[r2SCAN meta-GGA] HfNbSn2S8 (hafnium niobium tin sulfide) (P3m1), Te atom occupying a S lattice site (site 7 of 8), 1/24 substitution (remark: doubtful: the cells may differ in a second way, such as a distortion that only some of them made, so their differences needn't come from the stated change): density of electronic states g(E) within roughly 0.4 eV on either side of the Fermi level = 0.204 states/eV per atom
[PBEsol+SOC] 2Ha-TaSe2, Cu atom occupying a Ta lattice site, 1/8 substitution: density of electronic states g(E) within roughly 0.4 eV on either side of the Fermi level = 0.519 states/eV per atom
[HSE06 hybrid DFT] Ca2Cr3O8 (calcium chromium oxide) (C2/m), neutral Cr on the Ca site, 26 atoms/cell: density of electronic states g(E) within roughly 0.4 eV on either side of the Fermi level = 0.076 states/eV per atom, spin polarization near the Fermi level = 100 %, total magnetic moment per cell = 16 μ_B, largest atomic spin magnetic moment = 2.579 μ_B
[HSE06 hybrid DFT] BaSr2RuSb2O6 (P3m1): density of electronic states g(E) within roughly 0.4 eV on either side of the Fermi level = 0.215 states/eV per atom
[BEEF-vdW] L12 PtNi3 (Pm-3m), Na atom occupying a Ni lattice site, 1/24 substitution: density of electronic states g(E) within roughly 0.4 eV on either side of the Fermi level = 1.411 states/eV per atom, spin polarization near the Fermi level = -56.51 %, total magnetic moment per cell = 18.2 μ_B, largest atomic spin magnetic moment = 0.805 μ_B
[BEEF-vdW] Ag-Cu-Al compound Ag2CuAl2 (Imm2), neutral Al on the Cu site, 35 atoms/cell: density of electronic states g(E) within roughly 0.4 eV on either side of the Fermi level = 0.301 states/eV per atom
[HSE12s] Ir-Zn-Ga compound Ir2Zn2Ga (P4/mbm): density of electronic states g(E) within roughly 0.4 eV on either side of the Fermi level = 0.201 states/eV per atom
[SOGGA] Ta-Mn-Al compound Ta4Mn5Al (P4/mmm), neutral Al monovacancy, 40 atoms/cell: density of electronic states g(E) within roughly 0.4 eV on either side of the Fermi level = 0.677 states/eV per atom, spin polarization near the Fermi level = -29.26 %
[WC] B1 TiC, Se atom occupying a C lattice site, 1/27 substitution: density of electronic states g(E) within roughly 0.4 eV on either side of the Fermi level = 0.197 states/eV per atom
[r²SCAN+D3(BJ)+SOC] TiSi3TaC5 (P3m1): density of electronic states g(E) within roughly 0.4 eV on either side of the Fermi level = 0.188 states/eV per atom
[vdW-DF3-opt2] TaNbC2 (tantalum niobium carbide) (R3m): density of electronic states g(E) within roughly 0.4 eV on either side of the Fermi level = 0.350 states/eV per atom
[HSE06 hybrid DFT] Al2B3As3Sb2 (C2): density of electronic states g(E) within roughly 0.4 eV on either side of the Fermi level = 0.030 states/eV per atom
[HSE06 hybrid DFT] In2AlBSb4 (P1), neutral In monovacancy (site 1 of 2), 32 atoms/cell: density of electronic states g(E) within roughly 0.4 eV on either side of the Fermi level = 0.194 states/eV per atom
[r2SCAN meta-GGA] LaIrSb (lanthanum iridium antimonide) (P31m): density of electronic states g(E) within roughly 0.4 eV on either side of the Fermi level = 0.518 states/eV per atom
[r²SCAN+SOC] La2PdAu3Ge4 (lanthanum palladium gold germanide) (P-4m2), In atom occupying a Ge lattice site (site 2 of 3), 1/16 substitution: density of electronic states g(E) within roughly 0.4 eV on either side of the Fermi level = 0.411 states/eV per atom
[r2SCAN meta-GGA] Cr2TaNbC4 (chromium tantalum niobium carbide) (R-3m), W atom occupying a Nb lattice site, 1/4 substitution: density of electronic states g(E) within roughly 0.4 eV on either side of the Fermi level = 0.354 states/eV per atom, spin polarization near the Fermi level = 22.63 %, largest atomic spin magnetic moment = 2.369 μ_B
[DFT (PBEsol)] Ni2Ge (nickel germanide) (P63/mmc), Mn atom occupying a Ge lattice site, dopant: Mn, 16.7%: density of electronic states g(E) within roughly 0.4 eV on either side of the Fermi level = 0.611 states/eV per atom, spin polarization near the Fermi level = 3.32 %, total magnetic moment per cell = 4.445 μ_B, largest atomic spin magnetic moment = 3.371 μ_B
[r²SCAN+SOC] La-Ir-Sn compound La5Ir2Sn (Fmmm), Pb atom occupying a Sn lattice site, 1/4 substitution: density of electronic states g(E) within roughly 0.4 eV on either side of the Fermi level = 0.883 states/eV per atom
[HSE06 hybrid DFT] Pt-Ag-Bi compound PtAgBi6 (R-3), neutral Bi on the Ag site, 32 atoms/cell: density of electronic states g(E) within roughly 0.4 eV on either side of the Fermi level = 0.453 states/eV per atom
[vdW-DF-cx] Nb6SnS8 (niobium tin sulfide) (P-3), neutral S monovacancy (6-fold site), 30 atoms/cell (remark: doubtful): density of electronic states g(E) within roughly 0.4 eV on either side of the Fermi level = 0.337 states/eV per atom
[HSE12s] La2Rh3ZnSi4 (lanthanum rhodium zinc silicide) (P-4m2), Au atom occupying a Rh lattice site (5-fold site), 1/12 substitution: density of electronic states g(E) within roughly 0.4 eV on either side of the Fermi level = 0.438 states/eV per atom
[OFR2] Y4BiS3 (yttrium bismuth sulfide) (Cmmm): density of electronic states g(E) within roughly 0.4 eV on either side of the Fermi level = 0.388 states/eV per atom
[LDA (VWN)] Sc-Pd-Ag compound ScPd2Ag (P4/mmm), Cd atom occupying an Ag lattice site, 1/8 substitution: density of electronic states g(E) within roughly 0.4 eV on either side of the Fermi level = 0.672 states/eV per atom
[SOGGA11] Sr-Ag-Ga compound Sr2AgGa (P4/mmm), neutral Ag on the Ga site, 32 atoms/cell: density of electronic states g(E) within roughly 0.4 eV on either side of the Fermi level = 0.695 states/eV per atom
[HISS] LaY2InO (lanthanum yttrium indium oxide) (P4/mmm), neutral La on the In site, 30 atoms/cell: density of electronic states g(E) within roughly 0.4 eV on either side of the Fermi level = 0.555 states/eV per atom
[mTASK] IrCoNi4Al6 (Fmm2), Ga substituting for Al (next to 6 Al, 2 Co, 2 Ir and 4 Ni), 1 in 12 (remark: doubtful: the run may have ended in a false, metastable or unconverged electronic or spin state): density of electronic states g(E) within roughly 0.4 eV on either side of the Fermi level = 0.436 states/eV per atom
[HSE03] Zr-Pt-Ag compound ZrPt2Ag (I4/mmm), Ga atom occupying a Pt lattice site, 1/16 substitution: density of electronic states g(E) within roughly 0.4 eV on either side of the Fermi level = 0.311 states/eV per atom
[rSCAN] TiMoN2 (titanium molybdenum nitride) (P63/mmc), neutral Ti on the Mo site, 32 atoms/cell: density of electronic states g(E) within roughly 0.4 eV on either side of the Fermi level = 0.428 states/eV per atom
[HSE06 hybrid DFT] Mg-Cu-Al compound MgCu6Al (P-6m2): density of electronic states g(E) within roughly 0.4 eV on either side of the Fermi level = 0.231 states/eV per atom
[HSE06 hybrid DFT] Zr-Ni-Al compound Zr3Ni8Al (Cm), Sc atom occupying a Zr lattice site (next to 1 Al, 12 Ni and 3 Zr), 1/9 substitution: density of electronic states g(E) within roughly 0.4 eV on either side of the Fermi level = 0.494 states/eV per atom
[DFT (PBEsol)] Ni-Au-Ag-In compound Ni6AuAg3In2 (P3m1): density of electronic states g(E) within roughly 0.4 eV on either side of the Fermi level = 1.084 states/eV per atom
[HISS] V3SiC (Cmcm), P atom occupying a C lattice site, 1/6 substitution: density of electronic states g(E) within roughly 0.4 eV on either side of the Fermi level = 0.385 states/eV per atom